Computed values

NiTaO4 in I41md; r2SCAN+U; mean atoms-in-molecules (AIM) basin volume for Ni: 7.7 Å3; mean atoms-in-molecules (AIM) basin volume for Ta: 8.9 Å3; mean atoms-in-molecules (AIM) basin volume for O: 11.9 Å3
cesium potassium ruthenium oxide Cs3KRu2O8 in P-3m1; r2SCAN meta-GGA; mean atoms-in-molecules (AIM) basin volume for Cs: 35.4 Å3; mean atoms-in-molecules (AIM) basin volume for K: 18.7 Å3; mean atoms-in-molecules (AIM) basin volume for Ru: 12.8 Å3; mean atoms-in-molecules (AIM) basin volume for O: 18.6 Å3
ScPS4 in P-1; r2SCAN+rVV10; mean atoms-in-molecules (AIM) basin volume for Sc: 10.4 Å3; mean atoms-in-molecules (AIM) basin volume for P: 9.8 Å3; mean atoms-in-molecules (AIM) basin volume for S: 27.9 Å3
tantalum carbide Ta3C2 in R-3c; r2SCAN meta-GGA; mean atoms-in-molecules (AIM) basin volume for Ta: 13.8 Å3; mean atoms-in-molecules (AIM) basin volume for C: 11.2 Å3
La-Co-Zn compound La2Co5Zn5 in Pmmm; r2SCAN meta-GGA; mean atoms-in-molecules (AIM) basin volume for La: 21.0 Å3; mean atoms-in-molecules (AIM) basin volume for Co: 15.5 Å3; mean atoms-in-molecules (AIM) basin volume for Zn: 14.8 Å3
Y-Ru-Cu compound Y6Ru5Cu in Cmmm; r2SCAN meta-GGA; mean atoms-in-molecules (AIM) basin volume for Y: 14.7 Å3; mean atoms-in-molecules (AIM) basin volume for Ru: 25.5 Å3; mean atoms-in-molecules (AIM) basin volume for Cu: 20.8 Å3
Hf-Ag-Zn compound Hf2AgZn6 in P6/mmm; r2SCAN meta-GGA; mean atoms-in-molecules (AIM) basin volume for Hf: 15.5 Å3; mean atoms-in-molecules (AIM) basin volume for Ag: 18.2 Å3; mean atoms-in-molecules (AIM) basin volume for Zn: 16.1 Å3
C9H12N2O3S in P-1; r2SCAN+rVV10; mean atoms-in-molecules (AIM) basin volume for C: 9.1 Å3; mean atoms-in-molecules (AIM) basin volume for H: 5.7 Å3; mean atoms-in-molecules (AIM) basin volume for O: 16.4 Å3; mean atoms-in-molecules (AIM) basin volume for N: 18.0 Å3; mean atoms-in-molecules (AIM) basin volume for S: 17.1 Å3
platinum aluminum boride PtAl4B in I4_1/amd; r2SCAN meta-GGA; mean atoms-in-molecules (AIM) basin volume for Pt: 39.1 Å3; mean atoms-in-molecules (AIM) basin volume for Al: 6.6 Å3; mean atoms-in-molecules (AIM) basin volume for B: 25.4 Å3
LaPO4 in I4_1/a; r2SCAN meta-GGA; mean atoms-in-molecules (AIM) basin volume for La: 17.6 Å3; mean atoms-in-molecules (AIM) basin volume for P: 2.7 Å3; mean atoms-in-molecules (AIM) basin volume for O: 13.5 Å3
rubidium aluminum arsenide Rb3AlAs2 in Ibam; r2SCAN+rVV10; mean atoms-in-molecules (AIM) basin volume for Rb: 31.5 Å3; mean atoms-in-molecules (AIM) basin volume for Al: 8.5 Å3; mean atoms-in-molecules (AIM) basin volume for As: 48.6 Å3
barium strontium arsenide BaSr2As2 in P-3m1; r2SCAN+rVV10; mean atoms-in-molecules (AIM) basin volume for Ba: 30.6 Å3; mean atoms-in-molecules (AIM) basin volume for Sr: 22.8 Å3; mean atoms-in-molecules (AIM) basin volume for As: 51.5 Å3
Sr-Pt-Ga-Sn compound Sr2PtGa4Sn2 in I4/mmm; r2SCAN meta-GGA; mean atoms-in-molecules (AIM) basin volume for Sr: 19.1 Å3; mean atoms-in-molecules (AIM) basin volume for Pt: 25.9 Å3; mean atoms-in-molecules (AIM) basin volume for Ga: 21.9 Å3; mean atoms-in-molecules (AIM) basin volume for Sn: 27.7 Å3
LiTbP4O12 in C2/c; r2SCAN meta-GGA; mean atoms-in-molecules (AIM) basin volume for Li: 3.1 Å3; mean atoms-in-molecules (AIM) basin volume for Tb: 13.6 Å3; mean atoms-in-molecules (AIM) basin volume for P: 2.8 Å3; mean atoms-in-molecules (AIM) basin volume for O: 15.9 Å3
lithium lutetium tungsten oxide LiLuW2O8 in P2/c; r2SCAN meta-GGA; mean atoms-in-molecules (AIM) basin volume for Li: 3.4 Å3; mean atoms-in-molecules (AIM) basin volume for Lu: 11.8 Å3; mean atoms-in-molecules (AIM) basin volume for W: 9.0 Å3; mean atoms-in-molecules (AIM) basin volume for O: 13.7 Å3
Y-Ga-Sn compound Y4Ga2Sn5 in P2/m; r2SCAN meta-GGA; mean atoms-in-molecules (AIM) basin volume for Y: 17.6 Å3; mean atoms-in-molecules (AIM) basin volume for Ga: 23.9 Å3; mean atoms-in-molecules (AIM) basin volume for Sn: 31.8 Å3